## AcBO3 (space group Pnma, #62)
r2SCAN shifted to the HSE06 gap results
onset of direct absorption at 1 per μm: 7.04 eV
calculated onset above band gap: 0.39 eV
onset of direct absorption at 10 per μm: 7.96 eV
direct absorption at 589 nm: 0.00 per μm
efficiency of an ideal solar cell 0.5 μm thick by direct absorption: 0.0 %

## Na2Sn2Ge2O7 (space group P-3, #147)
r2SCAN with spin–orbit coupling results
valence spin splitting: 0.00 meV
valence spin splitting coefficient α: 0.00 eV Å
conduction spin splitting: 0.00 meV
conduction spin splitting coefficient α: 0.00 eV Å

## LiAgThSe3 (space group Cmcm)
r2SCAN+rVV10 results
volume: 25.1 Å³/atom

## LaNiSn (space group C2/m, #12)
r2SCAN results
volume: 23.4 Å³/atom

## V2W7 (space group P-3m1, #164)
r2SCAN results
nearest neighbours (V–W): 2.70 Å
nearest neighbours (W–W): 2.70 Å

## C2H6CoO6 (space group P21/c, #14)
r2SCAN+U+rVV10 results
shear modulus: 12.7 GPa
Young's modulus: 33.4 GPa
Poisson ratio: 0.32
density: 2.23 g/cm³
hydrostatic bulk modulus: 28.8 GPa
universal anisotropy index: 1.2

## Sr2Zn3Ga4Sn (space group P-4m2, #115)
r2SCAN results
plasma frequency: 4.85 eV
rms Fermi velocity: 8.30 ×10⁵ m/s
resistivity times mean free path: 18.8 ×10⁻¹⁶ Ω m²
lowest plasma frequency: 2.38 eV
highest plasma frequency: 5.70 eV
resistivity times mean free path along best axis: 14.1 ×10⁻¹⁶ Ω m²

## Gd3YO6 (space group Cmc21)
r2SCAN results
field gradient Vzz (Y): 17.0 ×10²¹ V/m²
field gradient's asymmetry (Y): 0.92